First-principles data

With HSE12s, we obtain for the NbNaK2O4 (1 0 0) surface in No. 82 (5.7 Å film) an ionization potential of 5.93 eV.
With rev-vdW-DF2, we obtain for a two-dimensional structure of TeP2O6F2 in No. 147 (2 layers) an ionization potential of 7.74 eV.
Calculations on the TiSc4O4Se4 (1 0 0) surface in No. 12 (13.1 Å film) with HSE yield an ionization potential of 4.06 eV.
With GGA-PBEsol, we obtain for a two-dimensional structure of InSbSe3 an ionization potential of 5.18 eV.
Calculations on a (100) film of Pb2SnS3 (about 8 Å thick ({110} on the underlying cubic axes), with Hg for the outermost Pb) with HSE yield an ionization potential of 5.38 eV.
Calculations on the CrRb3H6 (1 1 0) surface in No. 225 (9.3 Å film) with GGA-PBEsol yield an ionization potential of 3.33 eV.
With PBEsol+D3(BJ), we obtain for the (11-20) surface of CdZn2S2Te in P3m1 (10.2 Å film) an ionization potential of 5.39 eV.
With DFT-LDA, we obtain for the (11-20) surface of K6O2Se in P-31m (6.9 Å film) an ionization potential of 1.87 eV.
Calculations on a (1 1 0)-oriented surface of CaSiN2 (calcium silicon nitride) in No. 122 (3.7 Å film) with GGA-PBEsol yield an ionization potential of 4.31 eV.
Calculations on a sheet of Sn3Ge2S5Se5 in Cm (1 layer) with HSE06+D3(BJ) (remark: doubtful) yield an ionization potential of 6.40 eV.
With DFT-LDA, we obtain for a (100) thin film of GaInYN3 (about 11 Å thick (on the ordered crystal's own axes), with Sb for the outermost N) an ionization potential of 4.38 eV.
Calculations on the Ag2CaS2 (11-20) surface in No. 164 (10.3 Å film) with MS2 yield an ionization potential of 4.82 eV.
Calculations on the (110) surface of ScMoO4F in C2/m (10.5 Å film) with GGA-PBEsol yield an ionization potential of 8.60 eV.
Calculations on the SrGeN2 (0 0 1) surface in No. 14 (7.9 Å film) with r²SCAN yield an ionization potential of 3.37 eV.
With GGA-PBEsol, we obtain for Te_S (site 2 of 2) in a sheet of ZrS2I2 (1 in 12) an ionization potential of 5.79 eV.
Calculations on the TlNa4I5 (0 0 1) surface in No. 71 (11.5 Å film) with r2SCAN+rVV10 yield an ionization potential of 5.13 eV.